First-principles data

ωB97M-V/SMD//B3LYP-D4 predicts that the second intermediate in the aqueous cleavage of the Si-N bond of SiF2-NH in the ring SiF2NH(SiH2NH)3 (a cluster model of silicon nitride) by acid hydrolysis with H3O⁺ (3 further explicit waters, etchant at 1 mol/L, associative path; at this point: adduct) has a WBI of the Si–N bond to the leaving group of 0.53, an IAO partial charge of the central Si of 1.90 e, a partial charge on the leaving nitrogen from intrinsic atomic orbital analysis of -0.96 e and a Wiberg index of the Si–O bond just formed of 0.76.

HSE06-D3(BJ)//r2SCAN+rVV10 gives the ligand transfer F* + AlCl(CH3)2 → Cl* + AlF(CH3)2, which hands Cl to a top Ga atom (originally bonded to 5 F; already with 1 Cl in place of as many F) on (01-12) GaF3 at the fivefold site (2.01 nm² cell) (remark: r2SCAN+rVV10 missed its lab check on barriers; a higher saddle may lie on the way; no saddle was found; other bonds change too; the ligand ends on another atom) an ETS − EIS of 1.67 eV.

rev-vdW-DF2//r2SCAN+rVV10 gives the ligand transfer F* + AlCl2(CH3) → Cl* + AlFCl(CH3), which hands Cl to a top Zr atom (originally bonded to 5 F and 3 O) on fluorinated m-ZrO2(-111), F areal density 18.0 × 10¹⁴ cm⁻² (1.33 nm² cell) (remark: not checked against measurements; the starting site has a lower form; the surface is metastable, as it has a lower form) a reactant adsorption energy before reaction (negative means binding) of -1.14 eV, an E_rxn, isolated reactants to isolated products of 0.14 eV, an energy change from the separated reactants to the products as adsorbed, desorption not included of -1.11 eV and a desorption energy (E_des) of the gas-phase product of 1.25 eV.

r2SCAN meta-GGA predicts that diffusion of the interstitial H along the coincidence interface of Al3Sc(111) with N-terminated TiN(111) (matched at 1:4 surface cells, rotated by 0°, TiN strained by -3.4% and -3.4%) (remark: this method missed its lab check; an idealized interface) has a ΔE_seg (reference: same defect in bulk Al3Sc, negative = segregation favored) of -0.90 eV.

r2SCAN with semicore states gives an In atom (bonded to 5 O at 2.04 to 2.35 Å) in amorphous In-Ga-Zn oxide (In:Ga:Zn = 1:2:1) (defect-free, quenched sample 5) (remark: such values missed their lab check, which had only other elements; a learned potential made the glass) a ¹¹⁵In quadrupolar coupling constant C_Q of 393 MHz.

r2SCAN+rVV10 predicts that the reaction N-H* + GeF4 → N-GeF3* + HF (first ligand exchange) on (0001) face of β-Si3N4 bearing 6.0 NH2 and 6.0 NH per 100 Å² (1.50 nm² cell) (remark: charges from the smooth valence density) has an AIM charge of the reacting N atom in the transition structure of -1.70 e, an AIM charge of the reacting H atom in the transition structure of 0.62 e, an AIM charge of the reacting Ge atom in the transition structure of 2.54 e and an AIM charge of the reacting F atom in the transition structure of -0.77 e.

HSE06 hybrid DFT predicts that interstitial H near the interface of Si3N4 on Si(111) (0.8 Å into the amorphous Si3N4 from interface 2, bonded to 1 N at charge +1, bonded to 1 Si at charge -1, Fermi level at the VBM of Si, against H2 molecules) (remark: one site in one model; not checked against measurements) has a ΔEf, charge state +1 of -0.12 eV and a ΔEf, charge state -1 of 1.30 eV.

DD-PBE0 on HSE06 geometries gives the Al–F complex (Al_Hf–F_O) in HfZrO4 (hafnium zirconate) (Pc) (polar orthorhombic phase, Hf and Zr in alternate (001) planes, charge -1, spin 1/2, on the O site with 2 Hf and 1 Zr at a mean 2.11 Å, about C1 symmetry, nucleus: Al with 5 O at 1.89 to 2.00 Å and 1 F at 1.93 Å, part of the defect, 4.05 Å from the atom with the most spin) (remark: the isotropic part lacks core polarization) a ²⁷Al isotropic hyperfine coupling constant of 0.88 MHz and a ²⁷Al anisotropic hyperfine constant b (A∥ = a + 2b) of 0.23 MHz.

binary-encounter-Bethe (BEB) theory on G0W0 levels//ωB97X-D3(BJ) gives gaseous InH(OMe) (name: hydrido(methoxo)indium) (remark: not checked against measurements) a total electron-impact ionization cross section at 10 eV of 0.263 Å², a total electron-impact ionization cross section at 12 eV of 0.866 Å², a total electron-impact ionization cross section at 15 eV of 1.95 Å², a total electron-impact ionization cross section at 20 eV of 4.02 Å², a total electron-impact ionization cross section at 30 eV of 6.85 Å² and a total electron-impact ionization cross section at 50 eV of 9.41 Å².

harmonic transition-state theory on r2SCAN+rVV10//rev-vdW-DF2 gives the Si2H6* → 2 SiH3* step on WSi2(112) (tetragonal, Si-terminated) at an O precoverage of 12.9 atoms per nm² (1.24 nm² cell) (remark: the same calculation in rev-vdW-DF2 missed its lab check on clean surfaces' barriers; the surface itself rearranges; may include a further rebuilding of the surface; only an estimate, as no saddle converged) a base-10 logarithm of the forward reaction rate constant in s⁻¹ at 200 °C of -19.9, a base-10 logarithm of the forward reaction rate constant in s⁻¹ at 300 °C of -14.0, a base-10 logarithm of the forward reaction rate constant in s⁻¹ at 400 °C of -9.9, a log₁₀(k_−1/s⁻¹), reverse step, per site with θ = 1 for each reacting adsorbate, T = 300 °C of -11.5 and a common logarithm of the reaction probability per surface collision from the gas phase at 300 °C, layer blocking not included of -24.9.

DFT (PBEsol) predicts that amorphous Ru60W15C25 (melt-quenched) (remark: some light atoms bonded to each other; a learned potential made the glass) has a minimum W–W pair distance r_min of 2.72 Å, a shortest W–C distance of 2.01 Å, a shortest W–Ru distance of 2.42 Å, a minimum C–C pair distance r_min of 1.44 Å, a shortest C–Ru distance of 1.90 Å and a minimum Ru–Ru pair distance r_min of 2.40 Å.

rev-vdW-DF2 predicts that solid Mg(thf)(C5H5)2 (molecular crystal, space group C2/c, 2 formula units per primitive cell) (remark: this method missed its lab check on differences between like compounds; melting and decomposition are ignored; this method overstates metal-organics' vapor pressures, on average over tenfold; a very soft mode may overstate the entropy and pressure; this functional's sublimation energies depend on the pseudopotentials) has a decadic logarithm of the saturation pressure p_sat in Pa at 25 °C of -3.9, a decadic logarithm of the saturation pressure p_sat in Pa at 75 °C of -0.7, a decadic logarithm of the saturation pressure p_sat in Pa at 125 °C of 1.7, a decadic logarithm of the saturation pressure p_sat in Pa at 175 °C of 3.5 and a temperature at which the vapour pressure of the solid reaches 1 Torr of 409 K.